compound & space group & method & remark & net magnetic moment [μB/atom] \\
\hline
monoclinic lanthanum aluminum tantalum oxide La$_{3}$Al$_{5}$TaO$_{14}$ & C2, monoclinic & r²SCAN & the magnetic order is undecided & 0.0 \\
monoclinic Hg1 N1 O3 & P2$_{1}$, monoclinic & r2SCAN+rVV10 & - & 0.0 \\
orthorhombic C1 Ga3 N3 Si1 & Pmn2$_{1}$, orthorhombic & r²SCAN & - & 0.0 \\
tetragonal Ag2 Be1 S4 Si1 & I$\bar{4}$, tetragonal & r²SCAN & - & 0.0 \\